{"formula": "KNbS2", "sg": "P63/mmc", "xc": "r2SCAN, harmonic", "average force constant of the K atoms from the r2SCAN meta-GGA [N/m]": 50}